First-principles data

Formula, System, Functional, Remark, Result
the reaction Ru(cyclo[CH2CHCHCHCHCH])* → Ru* + cyclo[CH2CHCHCHCHCH]* on Ru(0001) precovered with 3.9 CO per nm², 1.02 nm² cell, RPBE//rev-vdW-DF2, DFT didn't follow the whole path, "activation barrier relative to the adsorbed reactant 1.67 eV; Ea,rev (from separately adsorbed products) 1.29 eV"
"acac loss from adsorbed Ir(CH₂CH)(acac), giving Ir(CH₂CH)* + acac*, on Ir(100)", acac: acetylacetonate, rev-vdW-DF2, this method missed its lab check, activation barrier relative to the adsorbed reactant 0.88 eV
the reaction CH3C(O)2CC(O)O* → CH3C(O)O* + CC(O)O* on Rh(100), -, RPBE//rev-vdW-DF2, -, activation barrier relative to the adsorbed reactant 0.60 eV